Computed values

[Al(SO₄)(OH)(H₂O)₄] in aqueous solution, octahedral, singlet, ligand bound by 1 sulfuryl O; ligand, in any protonation state: sulfate
functional: ωB97M-V/SMD//B3LYP-D4 with no outer waters
IAO net charge q(Al): 1.47 e
IAO charge on the SO₄ ligand: -1.51 e
average IAO charge per water ligand: 0.17 e
q_IAO(OH ligand): -0.63 e
IAO partial charge of the most positively charged hydrogen atom: 0.447 e

aqueous [Al(HO2)3(H2O)3], octahedral, singlet, ligand bound by 3 O, protonated at O ×3; ligand, in any protonation state: peroxide
functional: ωB97M-V/SMD//B3LYP-D4 with no outer waters
IAO net charge q(Al): 1.42 e
mean IAO partial charge per coordinated HO₂: -0.64 e
average IAO charge per water ligand: 0.16 e
IAO partial charge of the most positively charged hydrogen atom: 0.441 e

aqueous [Al(H3SiO4)(H2O)5]²⁺, octahedral, singlet, ligand bound by 1 O, protonated at O ×3; ligand, in any protonation state: silicate
functional: ωB97M-V/SMD//B3LYP-D4 with no outer waters
IAO net charge q(Al): 1.53 e
IAO charge on the H₃SiO₄ ligand: -0.54 e
average IAO charge per water ligand: 0.20 e
IAO partial charge of the most positively charged hydrogen atom: 0.456 e

aqueous-phase [AlF(H₂O)₅]2+, oct., spin mult. 1
functional: ωB97M-V/SMD//B3LYP-D4 with no outer waters
IAO net charge q(Al): 1.58 e
intrinsic atomic orbital (IAO) partial charge of the F ligand: -0.68 e
average IAO charge per water ligand: 0.22 e
IAO partial charge of the most positively charged hydrogen atom: 0.457 e